DFT results

a shorted capacitor of polar (Pca21) Hf0.5Zr0.5O2 (001) between Mo(110) electrodes, 8 cation planes thick, ordered alloy, bcc Mo strained to fit the film, abrupt single-domain model, polarization counted from cubic fluorite, polarized from bottom to top, with one O vacancy in the outermost layer at the bottom interface, one per 79 Å², neutral cell, planes counted from the interface that the polarization points away from by r2SCAN+rVV10 (remark: not checked against measurements) => mean cation Bader charge in cation plane 7 2.66 e, mean cation Bader charge in cation plane 8 2.26 e